According to PBEsol on r2SCAN+rVV10 geometries, a free-standing (011) slab of polar orthorhombic (Pca21) Hf0.5Zr0.5O2 with 8 cation layers (alternating hafnium and zirconium planes, polar direction c, 1 by 2 cell of area 75 Å² in which the positive face gains 3 F⁻ and the negative face has 3 O replaced by F) (remark: not checked against measurements; it may have no barrier to the lower form; only metastable) has a vacuum level at the polarization's positive face minus that at its negative face of -0.03 eV.